r2SCAN gives Au8Al2Ge in C2/m a C44 of 32.7 GPa, a C55 of 16.1 GPa, a C66 of 29.1 GPa, a C15 of -6.6 GPa, a C25 of -0.7 GPa and a C35 of -5.7 GPa.